r2SCAN gives a Zn atom (bonded to 5 O; to 4 O without the defect; 2.75 Å from the defect) at interstitial H (charge +1; as a hydroxyl; nearest metals In at 2.5 Å, Ga at 2.6 Å, Ga at 2.7 Å, Zn at 2.7 Å and In at 3.0 Å) in amorphous InGaZnO4 (remark: not checked against measurements; a learned potential made the glass; without the cell's charged background, about 0.2 eV higher per unit of positive charge; with the core hole its sign may differ) an initial-state contribution to the Zn 1s binding energy shift from the average over Zn atoms in the defect-free film of -0.24 eV and a change in the atom's initial-state Zn 1s binding energy on introducing the defect of 0.29 eV.